YAlWO6 (P312) by DFT (r2SCAN) -> energy of formation -3.08 eV/atom